Simulation summary

HSE06 gives Bi substituting for Sn (next to 4 In, 6 Mg and 2 Sn) in Mg3In2Sn3 [P-1, triclinic] (1 in 12) (remark: doubtful: the cells may differ in a second way, such as a distortion that only some of them made, so their differences needn't come from the stated change) a density of electronic states g(E) within roughly 0.4 eV on either side of the Fermi level of 0.359 states/eV per atom.
BEEF-vdW gives a neutral H interstitial in Pb4S3Te [Cm] (32-atom cell, from the pure elements) (remark: doubtful: it includes the strain energy of another functional's geometry) an E_form of 1.11 eV.
SCAN+rVV10 predicts that a (100)-oriented surface of CaTi2Ga4 [I4/mmm, tetragonal] (10.2 Å film) has a calculated energy gap of 0.00 eV.
r2SCAN predicts that Au substituting for Pt in PuPt2 [Fd-3m, cubic] (1 in 16) (remark: doubtful: the cells may be in different spin or electronic states, so their differences needn't come from the stated change) has a density of electronic states g(E) within roughly 0.4 eV on either side of the Fermi level of 1.095 states/eV per atom, a spin polarisation near the Fermi level of 62.63 %, a total magnetic moment per cell of 42.06 μ_B and a max. atomic spin moment m_s of 5.220 μ_B.
MVS predicts that Al substituting for Ag in Ag3AsO4 [P-43n, cubic] (8.33% Al) has a density of electronic states g(E) within roughly 0.4 eV on either side of the Fermi level of 0.051 states/eV per atom.
r2SCAN predicts that Ag substituting for Hg in ordered Cd0.5Hg0.5Se0.25Te0.75 [P-4m2, tetragonal] (1 in 8) has a cell parameter a of 4.536 Å, a lattice parameter c of 12.97 Å, a mean dopant–neighbour distance over the 4 closest atoms of 2.756 Å and a change in average atomic volume of -0.932 %.
r2SCAN predicts that S substituting for Se (site 2 of 3) in a sheet of ordered MoSe1.5Te0.5 (1 in 18) (remark: doubtful) has an IP of 5.63 eV.
r2SCAN gives Hf4Zr2VSb2 [Amm2, orthorhombic] a density of electronic states g(E) within roughly 0.4 eV on either side of the Fermi level of 0.760 states/eV per atom, a max. Γ phonon freq. (computed cell) of 276.7 1/cm and a Zr6VSb2–Hf6VSb2 mixing energy (P-62m endmembers as reference) of 25.35 meV atom⁻¹.
HSE12 predicts that a (010)-oriented surface of Pd3Te2 [Ibam, orthorhombic] (5.5 Å film) has a calculated energy gap of 0.00 eV.
BLYP gives a (110)-oriented surface of Pd8Si2P [C2/m, monoclinic] (11.6 Å film) a work function of 4.13 eV.
HSE06 gives the neutral H vacancy in a sheet of H3OBr (35-atom cell) (remark: doubtful) an IP of 7.96 eV.
AM05 gives N substituting for O (5-fold site) in Rb3FeO3 [C2/m, monoclinic] (1 in 12) (remark: doubtful) a calculated widest DOS gap near the Fermi level E_F of 0.591 eV.
PBEsol gives the (100) surface of La3Zn2Sn2 [Immm] (8.9 Å film) a density of electronic states g(E) within roughly 0.2 eV on either side of the Fermi level of 1.234 states/eV per atom.
optB88-vdW predicts that a (110) film of RuNi2Cu2Al5 (about 8 Å thick (on the ordered crystal's own axes)) has a density of electronic states g(E) within roughly 0.2 eV on either side of the Fermi level of 0.412 states/eV per atom.
HSE06 predicts that Sr2GeO4 [P21/c, monoclinic] has a density of 4.928 g/cm³, a mean NN distance of 1.953 Å, a cell parameter a of 5.866 Å, a unit cell dimension b of 7.231 Å, a lattice parameter c of 11.11 Å and a ∠(a, c) of the conventional cell of 116.9 degrees.
LDA predicts that a (110)-oriented surface of RbScO2 [I-42d, tetragonal] (10.5 Å film) has an E_vac − E_CBM of 1.88 eV.
optB88-vdW gives a (110)-oriented surface of CrMn2Ni [P4/mmm, tetragonal] (4.1 Å film) (remark: doubtful: it includes the strain energy of another functional's geometry) a surface formation energy of 2.37 J/m².
HSE06 gives neutral Se on the Pb site (next to 4 Se and 2 Te) in ordered PbSe0.75Te0.25 [Cmmm, orthorhombic] (32-atom cell, from the pure elements) (remark: doubtful: it includes the strain energy of another functional's geometry) an E_form of 2.09 eV.
HSE06 predicts that the (110) surface of Co2Si [Pnma] (8.8 Å film) has a magnetic moment per atom of 0.89 μB per atom.
LDA predicts that a two-dimensional crystal of Cu2SnCl6 [R-3, rhombohedral] (1 layer) (remark: doubtful: it includes the strain energy of another functional's geometry) has a formation energy of -0.84 eV/atom.
r2SCAN gives the neutral Bi vacancy (site 1 of 2) in Y5SbBi4 [Immm, orthorhombic] (30-atom cell, from the pure elements) an E_form of 3.22 eV.
r2SCAN predicts that the neutral Al vacancy in CaCuZnAl [R3m, rhombohedral] (32-atom cell, from the pure elements) has an E_form of 1.89 eV.
HSE06 gives O substituting for S (site 4 of 4) in Sc5S7 [C2/m, monoclinic] (1 in 21) (remark: doubtful: it includes the strain energy of another functional's geometry) a substitution energy E_sub of -1.12 eV.
PBEsol gives La substituting for Ba in double perovskite Ba2CaReO6 [Fm-3m, cubic] (1 in 8) a substitution energy E_sub of -0.23 eV.